Calculated properties

Within PBE0, Zn3PbCd6S2Te8 (P1) is found to have a calculated E<sub>g</sub> (direct) of 2.202 eV.
C<sub>4</sub>H<sub>8</sub>N<sub>2</sub>S<sub>2</sub> (C2/c) (4 GPa) was studied in HISS, where its calculated E<sub>g</sub> (direct) equals 5.664 eV.
Within r2SCANh, RbKS5 (Cm) is found to have a calculated E<sub>g</sub> (direct) of 2.220 eV.
Within PBEsol, LiScSn2O6 (R3) is found to have a calculated E<sub>g</sub> (direct) of 2.758 eV.
Within HSE06, As<sub>3</sub>Cl<sub>14</sub>Br (I4/m) is found to have a calculated E<sub>g</sub> (direct) of 1.752 eV.
Pb<sub>2</sub>CaTe<sub>3</sub> (Immm) (lattice fixed to that of CaSn<sub>2</sub>Te<sub>3</sub>) was studied in DD-RSH-CAM, where its calculated E<sub>g</sub> (direct) equals 1.660 eV.
Within revM06, POF (P21) (+1.2% uniaxial strain along [001]) is found to have a calculated E<sub>g</sub> (direct) of 7.365 eV.
SrGe<sub>2</sub>I<sub>6</sub> (C2/m) was studied in HSE06, where its calculated E<sub>g</sub> (direct) equals 3.095 eV.
LuK<sub>3</sub>H<sub>2</sub>F<sub>4</sub> (C2/m) (lattice fixed to that of K<sub>3</sub>ScH<sub>2</sub>F<sub>4</sub>) was studied in PBEsol, where its calculated E<sub>g</sub> (direct) equals 4.268 eV.
Rb2PbSb2 (Ibam) was studied in rVV10, where its calculated E<sub>g</sub> (direct) equals 0.281 eV.
Within DD-r2SCANH, NaAu3ZrTe4 (P-42m) (-1.2% biaxial strain in the (100) plane) is found to have a calculated E<sub>g</sub> (direct) of 1.437 eV.
Within B3PW91, GeAsS<sub>3</sub> (C2/m) is found to have a calculated E<sub>g</sub> (direct) of 2.799 eV and a median of the optical transition energies of 5.365 eV.